Calculated properties

crystal  space group  system  functional  remark  result
m-HfO2  -  hydrogen–sulfur defect pair (H(i)–S(O)), charge 0, spin 1/2, on the O site with 3 Hf at a mean 2.08 Å, about C1 symmetry, nucleus: O with 4 Hf at 2.14 to 2.28 Å, 4.58 Å from the atom with the most spin  PBEsol on HSE06 geometries  this charge is never the stable one  isotropic ¹⁷O hyperfine coupling a -12.1 MHz; axial ¹⁷O hyperfine coupling b (A∥ = a + 2b) -2.27 MHz; quadrupole coupling eQVzz/h of ¹⁷O -0.82 MHz; net spin on the atom (in its Voronoi cell) 0.021 electrons
corundum (Al2O3)  -  nickel atom occupying an aluminum lattice site (Ni(Al)), charge -2, spin 1/2, about C1 symmetry, nucleus: O with 3 Al at 1.78 to 1.86 Å and 1 Ni at 1.98 Å, 1.98 Å from the atom with the most spin  DD-PBE0 on HSE06 geometries  -  isotropic ¹⁷O hyperfine coupling a -9.52 MHz; axial ¹⁷O hyperfine coupling b (A∥ = a + 2b) -2.63 MHz; quadrupole coupling eQVzz/h of ¹⁷O 2.15 MHz; net spin on the atom (in its Voronoi cell) 0.006 electrons
monoclinic ZrO2  P21/c  Nb on Zr's site, charge 0, spin 1/2, about C1 symmetry, nucleus: O with 1 Nb at 2.13 Å and 3 Zr at 2.16 to 2.27 Å, 2.13 Å from the atom with the most spin  HSE06  -  isotropic ¹⁷O hyperfine coupling a 1.38 MHz; axial ¹⁷O hyperfine coupling b (A∥ = a + 2b) -2.99 MHz; net spin on the atom (in its Voronoi cell) 0.025 electrons; net p spin on the atom (in its PAW sphere) 0.003 electrons